Formula & Space group & Case & Functional & Remark & Result \\
\hline
gas-phase dissociative ionization e⁻ + i-Si4H10 → Si(SiH3)3 + H⁺ + 2 e⁻ & - & - & r2SCAN-D4//ωB97X-D3(BJ) & not checked against measurements & thermochemical threshold energy at 0 K 16.99 eV \\
amorphous Si3N4 with 4.3 NH2 and 4.3 NH per nm² & - & reaction [C2H3O2]* + Ru(EtCp)(NC4H4) → EtCp* + [C2H3O2]Ru(NC4H4) (Ru(EtCp)(NC4H4) = (ethylcyclopentadienyl)(pyrrolyl)ruthenium) at a full inhibitor layer of acetic acid (bound by AcOH + NH2* → C2H3O2* + NH3; 4.3 per nm²), less one molecule per cell,, 1.16 nm² cell & HSE06-D3(BJ)//r2SCAN+rVV10 & not checked against measurements; from a constrained structure, not a true saddle; its edge-sharing tetrahedra may be unusually reactive; one patch of a glass that a learned potential made; the slab has a lower form & transition-state energy (relative to the separated reactants) 4.29 eV; activation barrier (from the adsorbed state) 5.35 eV \\
gas-phase dissociation Sn(OEt) → Sn + OEt & - & - & ωB97M-V//ωB97X-D3(BJ) & not checked against measurements; an atom's spin-orbit lowering may be too small; a structure keeps a stray imaginary mode & bond dissociation energy at 0 K 3.07 eV \\
unsupported 6-cation-layer ZrO$_{2}$ (001) slab cleaved from the monoclinic P21/c phase & - & surface loading of 1 HCl for every 27 Å² of each face & r2SCAN+rVV10 & not checked against measurements; sensitive to the arrangement of H & effective coordination number in cation layer 1 (counted from the face with the higher vacuum level) 5.5; effective coordination number in cation layer 2 (counted from the face with the higher vacuum level) 6.7; effective coordination number in cation layer 3 (counted from the face with the higher vacuum level) 6.7; effective coordination number in cation layer 4 (counted from the face with the higher vacuum level) 6.7; effective coordination number in cation layer 5 (counted from the face with the higher vacuum level) 6.7; effective coordination number in cation layer 6 (counted from the face with the higher vacuum level) 5.5 \\
CF on clean RuAl(110) & - & coverage 1.00 per nm², reacted: split into C (on Al and Ru) and F (on Al and Ru), 1 C-F bond opened & rev-vdW-DF2 & the same calculation in r2SCAN+rVV10 missed its lab check; other products may be lower & reactive adsorption energy from the gas (negative if exothermic) -6.11 eV \\
wurtzite Al$_{0.75}$Sc$_{0.25}$N alloyed with Be at 2.08% of the metal sites and O at 2.08% of the non-metal sites & - & fully relaxed, single Al$_{35}$Sc$_{12}$BeN$_{47}$O SQS & HSE & this method missed its lab check & calculated band gap (counting any defect levels) 4.82 eV \\
bare W(110) slab & - & reaction MoF6 → MoF4* + F* + F* (in which further bonds part too), in-plane cell area 1.13 nm² & RPBE//r2SCAN+rVV10 & r2SCAN+rVV10 missed its lab check on barriers; a higher saddle may lie on the way; a structure isn't fully relaxed; its electronic state is in doubt; other bonds change too; the saddle may be that of another motion & activation barrier (from the adsorbed state) 0.10 eV; transition-state energy (relative to the separated reactants) -1.26 eV \\
monoclinic YAl$_{3}$N$_{4}$ & Cm, monoclinic & B interstitial defect, atomically ordered alloy, each species in equilibrium with its pure elemental phase & rev-vdW-DF2 with HSE06 band edges & a lower state may be missing; the guest may have taken a host atom's site; an unsure finite-size correction; not checked against measurements & formation energy with Fermi level in mid gap 0.44 eV; most stable charge with Fermi level in mid gap 3 e \\
aqueous [Co(H3SiO4)2(H2O)4] & - & octahedral, quartet, ligand bound by 2 O, protonated at O ×6; ligand, in any protonation state: silicate & B3LYP-D4/C-PCM with no outer waters & - & shortest bond length from Co to the ligand's O 2.029 Å; longest bond length from Co to the ligand's O 2.067 Å; shortest bond length from Co to water 2.163 Å; longest bond length from Co to water 2.218 Å \\
BN & F-43m & F on N's site, neutral, 1e20 defects/cm³ & r2SCAN + T-matrix and Boltzmann transport & this method missed its lab check; rough, as a distortion around the defect is nearly unstable & mean phonon-defect scattering rate from the mass change alone (3 THz) 0.0036 ns⁻¹; mean phonon-defect scattering rate from the mass change alone (4 THz) 0.012 ns⁻¹; mean phonon-defect scattering rate from the mass change alone (6 THz) 0.065 ns⁻¹; mean phonon-defect scattering rate from the mass change alone (8 THz) 0.23 ns⁻¹; mean phonon-defect scattering rate from the mass change alone (12 THz) 1.8 ns⁻¹; mean phonon-defect scattering rate from the mass change alone (16 THz) 9.0 ns⁻¹ \\
reaction TaH2Cp2* → TaH2(Cp)* + (Cp)* on Si-terminated TaSi2(10-12) & - & - & rev-vdW-DF2 & the barrier may be far too high, as the path may not begin at the reactant's lowest pose & Ta-C distance in the transition state (breaking bond) 3.22 Å; magnitude of the transition state's imaginary frequency (rigid slab) 27 cm-1; net Bader charge on the adsorbate in the transition state -0.61 e; zero-point correction to the forward barrier -0.06 eV \\
Ge (germanium) & - & C interstitial defect, overall spin moment 0 μB when the defect charge is 0, 1 μB when it is -1 & DD-r2SCAN & the spin is unsure & mass-weighted displacement ΔQ between the charge states (0/-1) 8.97 amu^½ Å; largest displacement of an atom between the charge states (0/-1) 0.67 Å \\
hydroxylated (-111) face of monoclinic-phase HfO$_{2}$ bearing 2.3 terminal and 2.3 bridging OH groups per square nanometer & - & F atom (bonded to C, and to Hf of the surface) of intact adsorbed CF4, 0.76 nm⁻² coverage & PBEsol ΔSCF on r2SCAN+rVV10 geometries & its lab check passed, but had no case like this & core-level F 1s binding energy (from the vacuum level of the adsorbate-free surface, calibrated to one measured line) 694.26 eV \\
the aqueous cleavage of the Nb-O bond of NbO(OH)2-ONbO(OH)2 (a cluster model of Nb2O5) by water & - & 3 further explicit waters, in pure water, hydrolysis & LC-ωPBE-D3(BJ)/SMD//B3LYP-D4 & this method missed its lab check; the change with temperature is unreliable; the metal has fewer neighbors than in many solids, so may react far more easily than its film; the metal may hold too few waters; ωB97M-V's barriers on metals are below measured ones; forms with a further bridge, which can be much lower, were left out & log10 of the Eyring rate per bond in s⁻¹ (80 °C, in pure water) 5.6; log10 of the Eyring rate per bond in s⁻¹ (160 °C, in pure water) 5.5 \\
reaction Ni(CH2CHCH2)(Cp)* → Ni(CH2CHCH)(Cp)* + H* on Al/Ni-terminated NiAl(110) & - & - & harmonic transition-state theory on RPBE//rev-vdW-DF2 & - & log10 of the backward rate constant in s⁻¹ (300 °C, per site at unit coverages) 1.3; log10 of the reaction probability per collision from the gas (300 °C) -17.3 \\
α-quartz silicon(IV) oxide & P3$_{2}$21, trigonal & pair made of a native O interstitial and As incorporated on the Si sublattice, lowest-energy structure taken separately for each charge & HSE & the supercell may bias an open shell's anisotropy; not checked against measurements & transition level above the valence band top at a hydrostatic volume change of -1.5% (+1/0) 2.279 eV; transition level above the valence band top at a hydrostatic volume change of +1.5% (+1/0) 2.261 eV; transition level above the valence band top at -2% biaxial strain in the (001) plane (+1/0) 2.350 eV; transition level above the valence band top at +2% biaxial strain in the (001) plane (+1/0) 2.206 eV; transition level above the valence band top at -1% strain under uniaxial stress along [100] in the most favourable orientation (+1/0) 2.281 eV; transition level above the valence band top at +1% strain under uniaxial stress along [100] in the most favourable orientation (+1/0) 2.249 eV \\
amorphous In-Ga-Zn oxide (In:Ga:Zn = 2:1:2) & - & In atom (bonded to 5 O; 3.74 Å from the defect) at an O vacancy (charge +2; the missing O was bonded to 1 In, 1 Ga and 1 Zn; nearest metals Zn at 2.3 Å, Ga at 2.7 Å, In at 3.0 Å, In at 3.1 Å and Ga at 3.4 Å) & r²SCAN & such values missed their lab check, which had only other elements; a learned potential made the glass & quadrupole coupling C_Q of ¹¹⁵In 270 MHz; field-gradient asymmetry η 0.38 \\
non-crystalline In–Ga–Zn oxide with [In]:[Ga]:[Zn] = 1:2:1 & - & Ga atom (bonded to 4 O at 1.79 to 1.89 Å), no defects, quench #3 & LAK on r2SCAN geometries & such values missed their lab check; a learned potential made the glass & quadrupole coupling C_Q of ⁷¹Ga 19.5 MHz \\
otherwise clean Si(001)-2×1 with rebonded SB steps & - & reaction H* + H* → H2(g) (recombinative desorption) at the two atoms of the upper terrace's last dimer (Si-H and Ge-H), 4.73 nm² cell & HSE06-D3(BJ)//r2SCAN+rVV10 & not checked against measurements; a structure isn't fully relaxed; its electronic state is in doubt; the steps were kept buckled, though a level form with spins is lower in some methods & reaction energy (to the adsorbed products, before desorption) 1.74 eV \\
hydroxylated bixbyite In2O3(111), with 3.4 bridging OH per nm² & - & reaction O-H* + ZnCl2 → O-ZnCl* + HCl (first ligand exchange), 1.78 nm² cell & r2SCAN+rVV10 & - & zero-point correction to the activation barrier (from the adsorbed state) -0.12 eV; zero-point correction to the transition-state energy (relative to the separated reactants) -0.09 eV; zero-point correction to the adsorption energy before reaction 0.03 eV; zero-point correction to the reaction energy (from the separated reactants to the separated products) -0.11 eV \\
GaP (gallium monophosphide) & - & Ga-site vacancy, charge -2, spin 1/2, about C3v symmetry, nucleus: P with 4 Ga at 2.36 to 2.39 Å, 3.83 Å from the atom with the most spin, mean of 3 alike & HSE & the isotropic part lacks core polarization & isotropic ³¹P hyperfine coupling a 44.1 MHz; axial ³¹P hyperfine coupling b (A∥ = a + 2b) 16.2 MHz \\
amorphous SiO2 with one OH group to six Si (modelled as Si36O75H6) & - & one N2 molecule, at one cell's lowest site, centred 3.17 Å from the nearest atom of the undisturbed glass, closest contact N to O 3.05 Å & rev-vdW-DF2 on r2SCAN+rVV10 geometries & not checked against measurements; the glass is a bond-switching model & solution energy (from the free gas, negative if bound) -0.27 eV \\
clean C54 TiSi$_{2}$(001) surface & - & surface Si atom (bonded to 3 Si and 4 Ti, and to Al of the adsorbate; 0.6 Å below the adsorbate-free surface's top heavy atom) beside intact adsorbed AlMe2(OiPr), 0.64 nm⁻² coverage & RPBE ΔSCF on r2SCAN+rVV10 geometries & its lab check passed, but had no case like this; the thin slab distorts; the surface is metastable, as it has a lower form; a bond of the surface opens & core-level Si 2p3/2 binding energy (from the Fermi level, calibrated to one measured line) 99.05 eV; core-level Si 2p3/2 binding-energy shift (relative to the substrate's own line) -0.03 eV \\
reaction PhEt* → cyclo[C(CHCH3)CHCHCHCHCH]* + H* on Ru(10-11) & - & PhEt: ethylbenzene & harmonic transition-state theory on rev-vdW-DF2 & this method missed its lab check on barriers & log10 of the forward rate constant in s⁻¹ (200 °C) 12.7; log10 of the forward rate constant in s⁻¹ (300 °C) 12.8; log10 of the forward rate constant in s⁻¹ (400 °C) 12.8; log10 of the backward rate constant in s⁻¹ (300 °C, per site at unit coverages) 6.6; log10 of the reaction probability per collision from the gas (300 °C) 0.0 \\